{"formula": "RuHfTe", "sg": "F4̄3m", "case": "at 600 K", "xc": "r²SCAN", "frequency ω at which the normalized cumulative κ_L of 100 nm grains reaches 50% [cm^-1]": 91, "frequency ω at which the normalized cumulative κ_L of 100 nm grains reaches 90% [cm^-1]": 155}
{"formula": "Al₂TeS₂", "sg": "I4₁md", "case": "at 600 K", "xc": "r²SCAN+rVV10", "frequency ω at which the normalized cumulative κ_L of 100 nm grains reaches 50% [cm^-1]": 52, "frequency ω at which the normalized cumulative κ_L of 100 nm grains reaches 90% [cm^-1]": 196}